Sc₂TiO₅ (scandium titanium oxide) (space group P2₁/m) / HSE06 / atomic volume 12.4 Å^3/atom
FeTi2VO6 (space group P1) / r²SCAN+U / magnetic moment 0.00 μB/atom
LiMgZn12AlGeF32 (space group P1) / r²SCAN+rVV10 / energy relative to the most stable decomposition products 36 meV/atom
Y₈AgIn₇O₂₄ (yttrium silver indium oxide) (space group P1̄) / r²SCANh / magnetic moment 0.00 μB/atom